Pd8In2Bi in C2/m, no. 12 | r2SCAN | principal EFG component Vzz at the In site -5.69 ×10²¹ V/m² | EFG asymmetry parameter η at the In site 0.89 | size of the In NMR quadrupolar coupling CQ 106 MHz | highest In NQR frequency 16.5 MHz | principal EFG component Vzz at the Bi site -21.9 ×10²¹ V/m² | EFG asymmetry parameter η at the Bi site 0.24
Ca2Au3ZnGa4 in P-4m2, no. 115 | r2SCAN | ε1 at 633 nm -7.7 | ε″(633 nm) 19